{"compound": "adsorption system of MoO₂Cl₂ on hydroxylated TiO₂(001) (anatase), 4.7 terminal OH nm^-2", "system": "intact molecule, surface coverage 0.78 nm^-2", "method": "r2SCAN+rVV10", "remark": "distant slab atoms move, so it may depend on the cell's size; the real surface's reconstruction is left out", "d_min(Cl_ads-Ti_surf) [Å]": 2.54, "d_min(O_ads-Ti_surf) [Å]": 2.19, "d_min(Mo_ads-O_surf) [Å]": 1.93, "largest change in molybdenum-chlorine bond length on adsorption [Å]": 0.250, "largest change in molybdenum-oxygen bond length on adsorption [Å]": 0.071}
{"compound": "4H-SiC", "space_group": "No. 186", "system": "boron-fluorine pair (B_Si–F_C), 4H polytype, charge 0, on the C site with 4 Si at 1.89 Å and the Si site with 4 C at 1.89 to 1.90 Å, atom: Si with 1 F at 1.64 Å and 3 C at 1.83 to 1.85 Å, 1.6 Å from the defect", "method": "r2SCAN ΔSCF", "remark": "such values missed their lab check; the frozen core may make Si's shifts 10 to 20% too large", "Si 2p BE shift referenced to the same crystallographic site in the pristine host [eV]": 0.79, "ΔEB(Si 2p) relative to the perfect-crystal Si site average [eV]": 0.77, "Si 2p BE shift due to initial-state effects, relative to the same lattice site in the pristine bulk [eV]": 0.60, "screening contribution to the Si 2p binding-energy shift with respect to the corresponding site in the pristine crystal [eV]": 0.19}
{"compound": "α-cristobalite SiO₂(101) surface with 4.9 single silanol groups per nm²", "system": "band of the umbrella of CH3 bonded to N (2 modes per cell) at the reacting site after the step O-H* + Mo(NtBu)2(NMe2)2 → O-Mo(NtBu)2(NMe2)* + HNMe2, cell area 1.6 nm²", "method": "GGA-PBEsol", "remark": "not checked against measurements; the product may have lower forms", "absolute IR intensity A per cell (E-field perpendicular to the surface) [km/mol]": 0.8}
{"compound": "hexagonal Ru", "space_group": "No. 194", "system": "Al-H pair (Al on Ru's site and interstitial H), 2.02 Å pair in a 96-site cell, 4 host atoms common to both first shells, H–Ru coordination number 5", "method": "RPBE on rescaled r2SCAN geometries", "remark": "not checked against measurements", "Eb (positive if bound) [eV]": -0.057}